Computed values

optB88-vdW//rev-vdW-DF2 run on Mo(N(CH3)2)4 adsorbed on Mo(110) (remark: the same calculation in rev-vdW-DF2 missed its lab check; some starts fell apart, so it may be short-lived) finished: adsorption energy, with more negative values meaning stronger binding = -3.98 eV, formation energy taking Mo(s), CH₄(g), NH₃(g) and H₂(g) as the reference states = 4.85 eV
HSE06-D3//r²SCAN+rVV10 run on trimethyl(pyrrolidino)silane adsorbed on amorphous SiO2 with 4.1 F per nm², undissociated, 0.69 molecules/nm² (remark: not checked against measurements; one small patch, and a learned potential made the glass; the surface is metastable, as it has a lower form) finished: E_ad (negative values indicate attraction to the surface) = -0.79 eV
rev-vdW-DF2//r²SCAN+rVV10 run on Te(iPr)2 adsorbed on hydroxylated α-Al2O3(0001), with 15.3 bridging OH per nm², coverage 0.73 per nm², intact (remark: not checked against measurements) finished: E_ad (negative values indicate attraction to the surface) = -0.68 eV
rev-vdW-DF2//r²SCAN+rVV10 run on H₂ on the fully Si–H terminated Si(111) surface, undissociated, 0.87 molecules/nm² (remark: not checked against measurements) finished: E_ad (negative values indicate attraction to the surface) = -0.04 eV